{"compound": "Pt2Si3", "space_group": "P63/mmc, hexagonal", "method": "optB88-vdW", "remark": "doubtful: it includes the strain energy of another functional's geometry", "E_f [eV per atom]": -0.43}